Calculated properties

V2BiNaO6 [P4mm, No. 99]; r²SCAN+rVV10; bulk modulus K: 73 GPa
CuLa2KS4 [C2/m, No. 12]; r²SCAN; E_form: -1.9 eV atom⁻¹